Σ9 (114) twin boundary in B20 CoSi / PBEsol (remark: not checked against measurements) / GBE (grain boundary energy) 1.492 J/m²
a Si vacancy near the interface of SiO2 on Si(001) (model 3), 3.4 Å into the Si from interface 1, at a site bonded to 4 Si / TASK (remark: one site in one model; one charge is only metastable; includes a wider rearrangement of the stack; the same calculation in HSE06 missed its lab check) / defect level (-1/-2) above E$_{V}$ of silicon 1.17 eV